DFT results

## Ir2 La8 Pd1 Ru1 (P2/m)
DFT-r2SCAN results
5d-projected electron count per Ir site in the occupied bands: 8.0
occupied Ir 5d band center relative to the Fermi level: -3.01 eV
4d-projected electron count per Pd site in the occupied bands: 9.2
occupied Pd 4d band center relative to the Fermi level: -3.87 eV

## Ca2Ta2O7 (C2/m)
DFT-r2SCAN results
5d-projected electron count per Ta site in the occupied bands: 2.4
occupied Ta 5d band center relative to the valence band maximum: -2.81 eV
2p-projected electron count per O site in the occupied bands: 5.0
occupied O 2p band center relative to the valence band maximum: -1.60 eV

## Au2 La2 Pt1 (C2/m)
DFT-r2SCAN results
5d-projected electron count per Au site in the occupied bands: 9.6
occupied Au 5d band center relative to the Fermi level: -4.87 eV

## Mg2HgSe3 (Cc)
r2SCAN+rVV10 results
5d-projected electron count per Hg site in the occupied bands: 10
occupied Hg 5d band center relative to the valence band maximum: -5.93 eV
4p-projected electron count per Se site in the occupied bands: 5.3
occupied Se 4p band center relative to the valence band maximum: -1.73 eV